Calculated properties

formula & symmetry & case & method & remark & result \\
\hline
orthorhombic Fe$_{5}$Pt$_{2}$PdNi$_{2}$ & Pmmm, #47 & (110) surface, 4.3 Å film & HSE12s & doubtful: the cells may be in different spin or electronic states, so their differences needn't come from the stated change & N(E) within ~0.2 eV of E$_{F}$ 0.301 states/eV per atom; spin polarisation in the vicinity of the Fermi level -25.02 %; largest single-site spin moment (m$_{max}$) 3.592 Bohr magnetons \\
monoclinic ZnBi$_{2}$O$_{4}$ & C2/m, #12 & (010) surface, 8.5 Å film & BEEF-vdW & - & computed minimum direct band gap 2.314 eV \\
Cs2AuBi & Cmcm & - & TPSSh & - & computed largest gap near E$_{F}$ 1.691 eV; computed highest occupied to lowest unoccupied eigenvalue gap 1.691 eV \\
cubic CuCoCr$_{4}$S$_{8}$ & F$\bar{4}$3m, #216 & neutral missing S atom (VS) (next to 1 Co and 3 Cr), 28-atom cell & DFT-r2SCAN & - & N(E) within ~0.4 eV of E$_{F}$ 0.222 states/eV per atom; spin polarisation in the vicinity of the Fermi level 48.23 %; net spin magnetic moment per cell 29.63 Bohr magnetons; largest single-site spin moment (m$_{max}$) 2.937 Bohr magnetons \\
orthorhombic Ba$_{2}$Pt$_{3}$Ga & Pmm2, #25 & Ga-site Ge (GeGa), 1 in 4 & PET-OMat-S (machine-learned potential) & - & substitutional energy 0.01 eV \\
double perovskite Sr$_{2}$CoNbO$_{6}$ & Fm$\bar{3}$m, #225 & neutral antisite Nb on the Co sublattice (NbCo), 40-atom cell, from the pure elements & r2SCAN+rVV10 & doubtful: the cells may be in different spin or electronic states, so their differences needn't come from the stated change & formation enthalpy -3.10 eV \\
Co3Al & Fm-3m & - & HISS & doubtful: the cells may be in different spin or electronic states, so their differences needn't come from the stated change & total magnetic moment per atom 1.24 μB/atom \\
trigonal BaLaPd$_{2}$Ga$_{2}$ & P$\bar{3}$m1, #164 & Pd-site Co (CoPd), 1 in 8 & DFT-r2SCAN & - & substitutional energy 1.72 eV \\
triclinic KZnB3O6 & P-1 & substitutional Bi impurity at the Zn site (Bi_Zn), 1 out of 4 & DD-RSH-CAM & - & computed highest occupied to lowest unoccupied eigenvalue gap 4.255 eV; net spin magnetic moment per cell 1 Bohr magnetons \\
Hf4BiAsP2 & P-6m2 & Y substituting for Hf (3-fold site), 1 in 16 & DFT-r2SCAN & - & N(E) within ~0.4 eV of E$_{F}$ 0.320 states/eV per atom \\
LuSeO3F & P21/m & (010) surface, 6.9 Å film & HISS & - & computed minimum direct band gap 6.698 eV \\
trigonal Mg$_{2}$Cd$_{2}$S$_{3}$Se & P3m1, #156 & - & TASK & - & computed largest gap near E$_{F}$ 3.022 eV; computed highest occupied to lowest unoccupied eigenvalue gap 3.022 eV \\